Computed values

Cu2AlGaO4 (space group P-3m1) was studied in DFT-PBE, where its G_Hill equals 67.82 GPa, its E_Hill equals 178.1 GPa, its stiffness matrix element C11 equals 250.1 GPa, its stiffness matrix element C12 equals 76.98 GPa and its stiffness matrix element C13 equals 88.20 GPa. Within EAM (force field), rhombohedral Al10CoMo (space group R-3, No. 148) (remark: doubtful: it relaxed to a cell whose proportions differ from the given one's by over 8%) is found to have a G_Hill of 28.44 GPa, an E_Hill of 75.95 GPa, a stiffness matrix element C11 of 131.5 GPa, a stiffness matrix element C12 of 65.12 GPa, a stiffness matrix element C13 of 48.76 GPa and a stiffness matrix element C33 of 110.5 GPa. Within MACE-MPA-0 (machine-learned potential), YInN2 (space group R-3m) is found to have a G_Hill of 71.46 GPa, an E_Hill of 183.0 GPa, a stiffness matrix element C11 of 271.0 GPa, a stiffness matrix element C12 of 99.22 GPa, a stiffness matrix element C13 of 70.69 GPa and a stiffness matrix element C33 of 235.2 GPa. Within CHGNet 0.3.0 (machine-learned potential), Bi2O2Te (space group I4/mmm) is found to have a G_Hill of 7.82 GPa, an E_Hill of 22.64 GPa, a stiffness matrix element C11 of 100.3 GPa, a stiffness matrix element C12 of 71.04 GPa, a stiffness matrix element C13 of 54.04 GPa and a stiffness matrix element C33 of 86.33 GPa. Within SevenNet-l3i5 (machine-learned potential), cubic NbPbO3 (space group Pm-3m, No. 221) is found to have a G_Hill of 61.86 GPa, an E_Hill of 165.0 GPa, a stiffness matrix element C11 of 302.4 GPa, a stiffness matrix element C12 of 96.94 GPa, a stiffness matrix element C44 of 43.50 GPa and a Poisson's ratio (Voigt–Reuss–Hill average) of 0.334. Within DFT-PBE, cubic Eu3BaO4 (space group Pm-3m, No. 221) is found to have a G_Hill of 52.30 GPa, an E_Hill of 130.5 GPa, a stiffness matrix element C11 of 166.9 GPa, a stiffness matrix element C12 of 45.81 GPa, a stiffness matrix element C44 of 47.41 GPa and a maximum site-projected spin moment of 6.639 Bohr magnetons. half-Heusler NiTiSi was studied in PET-OMat-S (machine-learned potential), where its G_Hill equals 90.33 GPa, its E_Hill equals 222.8 GPa, its stiffness matrix element C11 equals 256.9 GPa, its stiffness matrix element C12 equals 80.47 GPa, its stiffness matrix element C44 equals 91.76 GPa and its Poisson's ratio (Voigt–Reuss–Hill average) equals 0.233. Within PET-OMat-S (machine-learned potential), tetragonal Mo2SiN (space group P4/mmm, No. 123) is found to have a G_Hill of 43.75 GPa, an E_Hill of 122.7 GPa, a stiffness matrix element C11 of 283.9 GPa, a stiffness matrix element C12 of 278.0 GPa, a stiffness matrix element C13 of 86.52 GPa and a stiffness matrix element C33 of 421.4 GPa. rhombohedral TiPbBr6 (space group R3, No. 146) was studied in PET-OMat-S+D3(BJ) (machine-learned potential), where its G_Hill equals 6.19 GPa, its E_Hill equals 15.98 GPa, its stiffness matrix element C11 equals 23.89 GPa, its stiffness matrix element C12 equals 12.59 GPa, its stiffness matrix element C13 equals 5.67 GPa and its stiffness matrix element C33 equals 20.33 GPa. Within PET-MAD-S 1.6 (machine-learned potential), TiGe3Si2N8 (space group Pm) is found to have a G_Hill of 75.24 GPa, an E_Hill of 199.8 GPa, a Poisson's ratio (Voigt–Reuss–Hill average) of 0.328, a longitudinal wave speed c_L in a polycrystal of 8.239 km/s, a transverse acoustic velocity v_T in polycrystalline form of 4.170 km/s and a Debye temperature from elastic constants of 609.6 K. Within SevenNet-l3i5 (machine-learned potential), trigonal NiCoRuGe6 (space group P3m1, No. 156) is found to have a G_Hill of 8.82 GPa, an E_Hill of 25.84 GPa, a stiffness matrix element C11 of 130.4 GPa, a stiffness matrix element C12 of 112.9 GPa, a stiffness matrix element C13 of 110.8 GPa and a stiffness matrix element C33 of 150.2 GPa. Within MACE-MPA-0 (machine-learned potential), CuZnO2 (space group P3m1) is found to have a G_Hill of 23.14 GPa, an E_Hill of 65.41 GPa, a stiffness matrix element C11 of 164.2 GPa, a stiffness matrix element C12 of 123.3 GPa, a stiffness matrix element C13 of 96.86 GPa and a stiffness matrix element C33 of 173.3 GPa.